| formula | symmetry | measured | theory | theoretical band gap [eV] |
|---|---|---|---|---|
| wurtzite CdS | P6_3mc | band gap 2.42 eV (bulk) | PBE+D3 | 1.09 |